[r2SCAN+rVV10//rev-vdW-DF2] CH2CNH adsorbate on TaSi2(10-12), Si-terminated (remark: the same calculation in rev-vdW-DF2 missed its lab check): adsorption energy (negative if bound) = -2.65 eV, formation energy (against CH4(g), NH3(g) and H2(g)) = 2.12 eV
[LAK + a wind-force scattering model] Ni2Si (space group Pnma), vacancy-mediated Si self-diffusion jump, d = 3.2 Å, Δ(x, y, z) = (0.42, -0.5, -0.23) in fractional coordinates (remark: the same calculation in r2SCAN missed its lab check; its sign is often wrong in transition metals): electron-wind coefficient K, the wind's effective charge times the resistivity (negative if pushed along the electron flow) (current along the jump) = 40 μΩ cm
[HSE06 ΔSCF] Al2O3-covered 4H-SiC(0001), Al atom (bonded to 6 O at 1.81 to 2.14 Å; 1.9 Å into the amorphous Al2O3 from the interface at the Si face (0001) of 4H-SiC) in a stack (remark: atoms' shifts narrowly missed their lab check; one small model of the interface; the frozen core made Al's shifts 12% off in test molecules): core-level Al 2p binding-energy shift (relative to the mean line inside the amorphous Al2O3) = -0.91 eV
[PBEsol] wurtzite Zn0.67Mg0.33O with Ca on 4.17% of the cation sites, stress-free, one quasi-random Zn30Mg16Ca2O48 cell, single domain (remark: not checked against measurements): elastic constant C11 = 191 GPa, elastic constant C12 = 113 GPa, elastic constant C13 = 101 GPa, elastic constant C33 = 173 GPa, elastic constant C44 = 40 GPa